First-principles data

| formula | symmetry | theory | density of states within about 0.2 eV of the Fermi level [states/eV per atom] | mean Fermi velocity [10⁵ m/s] | spin polarisation near the Fermi level [%] | largest spin moment on one atom [μB] |
|---|---|---|---|---|---|---|
| PrNiC2 | Amm2 | PBEsol | 1.897 | 0.815 | 77.84 | 1.913 |